CdTe(110) grown on InP(110) by r2SCAN+rVV10 with HSE06 band edges => band offset VBM(CdTe) − VBM(InP) 0.0373 eV, band offset CBM(CdTe) − CBM(InP) -0.0534 eV
AlSb(110) grown on GaP(110) by r2SCAN+rVV10 with HSE06 band edges => band offset VBM(AlSb) − VBM(GaP) 0.472 eV, band offset CBM(AlSb) − CBM(GaP) -0.187 eV